{"compound": "In6Pt", "space_group": "P4/mmm", "method": "SevenNet-0 (machine-learned potential)", "volume [Å³ per atom]": 25.7}
{"compound": "Al8LaMg3", "space_group": "P3m1", "method": "MACE-MPA-0 (machine-learned potential)", "remark": "without LO-TO splitting", "top optical phonon [cm⁻¹]": 338}